## gaseous Ta(NtBu)H2⁺, singlet, cation of: (tert-butylimido)dihydridotantalum
ωB97X-D3(BJ) results
zero-point energy: 3.836 eV

## pristine (0001) face of the α polymorph of Al2O3, ordered monolayer of the thiol C11H25NS (R-SH → RS* + H*, R = 11-aminoundecyl, H* on a surface anion), molecules packed at 2.56 per nm², 1 to a cell
r2SCAN+rVV10 on rev-vdW-DF2 geometries results
remark: not checked against measurements
monolayer formation energy per molecule from the uncoated substrate and the vapor (negative values favorable): -2.41 eV

## the reaction CH3C(CH2)NCCH3* → CH3C(CH)NCCH3* + H* on Si-terminated CoSi2(111)
RPBE//rev-vdW-DF2 results
remark: not checked against measurements
ΔrE for separately adsorbed species: 0.15 eV

## amorphous InGaZnO4 with a low mass density of 5.53 g cm⁻³, Zn atom (bonded to 5 O; to 3 O without the defect; 2.60 Å from the defect) at interstitial H (charge +1; as a hydroxyl; nearest metals Ga at 2.3 Å, Zn at 2.6 Å, Zn at 2.9 Å, Zn at 3.6 Å and Zn at 3.6 Å)
LAK on r2SCAN geometries results
remark: such values missed their lab check; a learned potential made the glass; includes a lasting rearrangement of the glass
⁶⁷Zn quadrupole coupling constant (C_Q): 30.8 MHz

## amorphous SiO2 with 4.1 OH per nm², reaction O-H* + Mo(NMe2)4 → O-Mo(NMe2)3* + HNMe2 (Mo(NMe2)4 = tetrakis(dimethylamido)molybdenum), 1.45 nm² cell
optB88-vdW//r2SCAN+rVV10 results
remark: not checked against measurements; a structure isn't fully relaxed; one patch of a glass that a learned potential made; the slab has a lower form
energy of the adsorbed products relative to the separated reactants: -1.95 eV
desorption energy of the gaseous by-product: 0.60 eV

## wurtzite AlN with Ca on 8.33% of the cation sites and Zr on 8.33% of the cation sites, (0001) film at +1% biaxial strain, one quasi-random Al40Ca4Zr4N48 cell
DFT-r2SCAN results
remark: not checked against measurements
unit-cell parameter a: 3.243 Å
c-axis lattice constant: 5.016 Å

## amorphous In-Ga-Zn-O (In:Ga:Zn = 5:1:3), In atom (bonded to 5 O at 2.02 to 2.21 Å), quenched, defect-free, sample ID 2
LAK on r2SCAN geometries results
remark: such values missed their lab check, which had only other elements; a learned potential made the glass; the sign means little, as η is near 1
C_Q (e²qQ/h) of ¹¹⁵In: -176 MHz

## the gas-phase dissociation CH2FCN⁻ (much stretched) → CHFCN + H⁻, parent molecule: fluoroacetonitrile
ωB97M-V//ωB97X-D3(BJ) results
remark: not checked against measurements
0 K dissociation energy: 3.14 eV

## wurtzite GaN [P63mc], Co on Ga's site
DFT-HSE06 results
nearest-neighbor Co-N distance (charge state 0): 1.94 Å
Co dopant offset from the lattice site at q = 0: 0.02 Å
nearest-neighbor Co-N distance (charge state -1): 2.01 Å
Co dopant offset from the lattice site at q = -1: 0.00 Å

## Si dangling bond with two Si and one O back bonds near the interface of Si(001) with a HfO2/SiO2 stack, 0.5 Å into the Si from interface 4, the lower (001) face of Si against SiO2, total charge 0, reaction: Si-H + HCl → Si-Cl + H2
r2SCAN+rVV10 + transition-state theory with a kT/h prefactor results
remark: one path at one site in one model; not checked against measurements
log₁₀ of the forward reaction rate (s⁻¹) including zero-point energy at 125 °C: 2.0
log₁₀ of the forward reaction rate (s⁻¹) including zero-point energy at 400 °C: 6.7
log10(k_rev/s⁻¹) with zero-point energy correction at 125 °C: -2.3
log10(k_rev/s⁻¹) with zero-point energy correction at 400 °C: 4.2

## non-crystalline In-Ga oxide with In and Ga in a 1:1 molar ratio
DD-RSH-CAM (Thomas-Fermi range) results
remark: a learned potential made the glass; this method's gaps are too wide, to judge by measurements; larger cells give narrower gaps
theoretical Eg including tail states: 4.32 eV

## amorphous In-Zn oxide (In:Zn = 5:1), In atom (bonded to 6 O at 2.05 to 2.59 Å), defect-free, quenched sample 1
LAK on r2SCAN geometries results
remark: such values missed their lab check, which had only other elements; a learned potential made the glass
C_Q (e²qQ/h) of ¹¹⁵In: 249 MHz